First-principles data

ordered Ga$_{0.5}$Al$_{0.5}$N in #156 (at 0.5 GPa) was studied in r2SCAN+D3(BJ), where its theoretical bandgap equals 3.47 eV. B1 lanthanum antimonide was studied in r2SCAN+D4, where its theoretical bandgap equals 0.00 eV. Experimentally, it has a band gap of 0 eV (NaCl type, a metal, no gap).